Formula & Space group & Functional & Remark & Result \\
\hline
RaCa$_{2}$MgSi$_{2}$O$_{8}$ & P-3 & r2SCAN & - & E(VB) − E(VB−1) 0.06 eV \\
Rb$_{3}$K$_{2}$TlBr$_{6}$ & C2/m & r²SCAN+rVV10 & - & n-type DOS effective mass 1.4 m_e; conduction-band effective DOS at room temperature 4.3e+19 cm^-3; energy separation to the next conduction band 0.42 eV; m$_{h}$* 5.5 m_e; hole density-of-states effective mass 9.1 m_e; N$_{v}$ at room temperature 6.9e+20 cm^-3 \\
CoMnCrO$_{4}$ & P4$_{1}$22 & r²SCAN+U & - & net magnetization 0.57 μB/atom \\
BeGa$_{2}$I$_{4}$ & Cm & r²SCAN+rVV10 shifted to the HSE06 gap & - & optical absorption edge at 1 μm⁻¹ (direct transitions only) 3.23 eV; calculated E$_{onset}$ − E$_{g}$ 0.47 eV; optical absorption edge at 10 μm⁻¹ (direct transitions only) 3.37 eV; direct absorption coefficient at 589 nm 0.00 per μm; ideal solar cell efficiency for a 0.5 μm thick absorber with direct absorption only 2.2 % \\
NiTi$_{2}$O$_{2}$(PO$_{4}$)$_{2}$ & P2$_{1}$/c & r²SCAN+U & - & net magnetization 0.13 μB/atom \\
RbMg2In2Cl7 & C2/m & r²SCAN+rVV10 & - & Rb-site V$_{zz}$ 0.55 ×10²¹ V/m²; quadrupole asymmetry parameter for rubidium 0.25; modulus of the rubidium nuclear quadrupole coupling e²Qq/h 1.76 MHz; maximum rubidium nuclear quadrupole resonance (NQR) frequency 0.889 MHz; Mg-site V$_{zz}$ -0.30 ×10²¹ V/m²; quadrupole asymmetry parameter for magnesium 0.03 \\
FrCeCl$_{5}$ & Immm & r²SCAN+U & - & heat of formation -2.22 eV per atom \\
La$_{4}$IrPtI$_{2}$ & P2/m & r²SCAN+rVV10 & - & reflectance at a wavelength of 450 nm 26 %; reflectance at a wavelength of 550 nm 27 %; reflectance at a wavelength of 633 nm 38 %; reflectance at a wavelength of 650 nm 41 % \\
La3Zn4Ge4 & C2/m & r2SCAN & - & Bader partial charge averaged over La sites 1.46 e; Bader partial charge averaged over Zn sites -0.15 e; Bader partial charge averaged over Ge sites -0.95 e \\
TlCuPSe$_{3}$ & P2$_{1}$/c & r2SCAN & - & E(VB) − E(VB−1) 0.00 eV \\
V$_{12}$IrSi$_{3}$ & Pmmm & r2SCAN & - & Bader partial charge averaged over V sites 0.57 e; Bader partial charge averaged over Ir sites -2.39 e; Bader partial charge averaged over Si sites -1.47 e \\
LaTaSn & P4/nmm & r2SCAN & - & minimum Ta–Sn interatomic distance 2.92 Å; minimum La–Sn interatomic distance 3.21 Å \\
HfH$_{2}$Se & R3m & r2SCAN & - & modulus of rigidity (G) 76.1 GPa; E-modulus 187 GPa; Poisson's ratio σ 0.23; volumetric mass density 9.00 g/cm^3; bulk modulus 113 GPa; universal elastic anisotropy index 0.42 \\
Ca$_{2}$PtCuAl$_{4}$ & Amm2 & r2SCAN & metallic, and in good metals electrons carry most of the heat & B/G ratio 1.38; longitudinal sound velocity 5.13 km/s; shear-wave speed c$_{s}$ 3.12 km/s; v$_{m}$ 3.44 km/s; T$_{D}$ 381 K; minimum lattice contribution to the thermal conductivity 0.87 W/m·K \\
Sc5Pt2Sb & I4/mcm & r2SCAN & - & interband contribution to ε$_{2}$ at 3 eV 13; interband contribution to ε$_{2}$ at 5 eV 8.5 \\
C6H3N5O6 & Pca21 & r²SCAN+rVV10 & - & 2p orbital population per N atom (occupied states) 2.3; occupied N 2p band centre relative to the VBM -7.85 eV \\